DFT-r2SCAN gives LiHg₂AlSe₄ (I-42m) a conduction-band effective mass of 0.13 m_e.
HSE06+D3 predicts that C₆H₅NO₃ (P2₁/m) (at 1 GPa) has a conduction-band effective mass of 2.27 m_e.
DFT-PBEsol predicts that MgCdHg₂Se₄ (P-1) (biaxially strained by +1.2% in the (010) plane) has a conduction-band effective mass of 0.38 m_e.
rev-vdW-DF2 predicts that Sn₅Ge₃O₈ (P4mm) (+1.5% biaxial strain in (001), no Poisson relaxation) (remark: doubtful) has a conduction-band effective mass of 0.30 m_e.